Mn2Fe4CoNi4Pd [Pmm2, orthorhombic]
functional: HSE
remark: doubtful: it includes the strain energy of another functional's geometry
mixing enthalpy with respect to Pmm2 Mn2Fe4CoNi5 and Pmm2 Mn2Fe4CoPd5: -14.03 meV atom⁻¹